Simulation summary

We ran LDA on Cl4Cs6O [R-3c] and found that its computed band gap Eg is 2.09 eV. When ordered W0.5Mo0.5N [Pmm2] (+3% isotropic strain within the (010) plane) is calculated with r²SCAN, the computed band gap Eg is 0.00 eV. We ran GGA-PBEsol on ZrNbP [Pnma] (+2.4% biaxial strain in the (001) plane) and found that its computed band gap Eg is 0.00 eV. When ordered Sn0.75Ge0.25O [Cm] is calculated with HSE06@PBE, the computed band gap Eg is 2.28 eV. We ran PBE0 on AlIn2Sb3 [P3m1] ([11-20] axis strained uniaxially by +1%) and found that its computed band gap Eg is 1.69 eV. When HfS4Sn [Cmmm] ([100] axis strained uniaxially by -1.5%) is calculated with GGA-PBEsol, the computed band gap Eg is 0.00 eV. We ran GW (G0W0@PBE) on InGaAl2O6 [R3] and found that its computed band gap Eg is 4.82 eV. Experiment gives SrSnO3 (Pnma) a band gap of 3.93 eV. We ran HSE06@PBE on orthorhombic perovskite strontium tin oxide [Pnma] and found that its computed band gap Eg is 3.04 eV. In experiments on unstrained SiO2 (amorphous, fused silica), the band gap is 9.0 eV (298 K). When orthorhombic tridymite (silicon(IV) oxide) [C2221] ([001] axis strained uniaxially by +1%) is calculated with GGA-PBE, the computed band gap Eg is 5.52 eV. We ran GGA-PBEsol on Cd2Te3Zn [Imm2] (biaxially strained by -3% in the (010) plane, cell otherwise fixed) and found that its computed band gap Eg is 0.88 eV. We ran MS2 on CaMn4O8 [R-3m] and found that its computed band gap Eg is 0.00 eV. In experiments on unstrained ZnS (8H, P63mc), the band gap is 3.83 eV. When 8H-zinc(II) sulfide [P63mc] (biaxially strained by +2% in the (0001) plane, cell otherwise fixed) is calculated with HSE06@PBE, the computed band gap Eg is 3.15 eV.